1. Gd₃CdAlS₇ [#173]: r2SCAN shifted to the HSE06 gap real part of the refractive index at 589 nm with the electric field perpendicular to c 2.63, refractive index along the c axis at 589 nm 2.65
2. Na₃SeF [#221]: r²SCAN electric field gradient (EFG) V_zz at sodium nuclei -1.11 ×10²¹ V/m², Na-site field-gradient asymmetry parameter 0.00, size of the Na NMR quadrupolar coupling C_Q 2.79 MHz, highest Na NQR frequency 1.39 MHz, electric field gradient (EFG) V_zz at selenium nuclei 0.00 ×10²¹ V/m², electric field gradient (EFG) V_zz at fluorine nuclei 0.00 ×10²¹ V/m²
3. Rb₃BS₃ [#14]: r2SCAN+rVV10 C44 10.0 GPa, C55 9.5 GPa, C66 9.2 GPa, C15 3.2 GPa, C25 6.3 GPa, C35 -2.0 GPa
4. Ba₂Si [#62]: r2SCAN shifted to the HSE06 gap index of refraction for a-polarized light (589 nm) 3.40, index of refraction along b at a wavelength of 589 nm 3.42, refractive index along the c axis at 589 nm 3.51